compound	space group	method	result
zinc-blende MoN	-	MS2	density of states within about 0.2 eV of the Fermi level 1.100 states/eV per atom; mean Fermi velocity 3.569 10⁵ m/s; energy relative to the P63/mmc structure 462.5 meV/atom
CaCdZnSi2	I-4m2	HISS	density of states within about 0.2 eV of the Fermi level 0.135 states/eV per atom